Calculated properties

Na3MnCr3O8 (space group R-3m) was studied in r2SCAN+U, where its volume equals 10.7 Å^3/atom.
triclinic O8Ra3Ti3 (space group No. 2) was studied in r2SCAN+U, where its volume equals 14.9 Å^3/atom.
orthorhombic LaRbTe3Zn (space group No. 63) was studied in r2SCAN+rVV10, where its volume equals 36.2 Å^3/atom.
Within r2SCAN+rVV10, trigonal Br2IK3 (space group No. 164) is found to have a volume of 37.5 Å^3/atom.